Simulation summary

BaIrSnGe (space group P4/nmm), (100) surface, 4.2 Å film by GGA-PBEsol -> vacuum work function 3.93 eV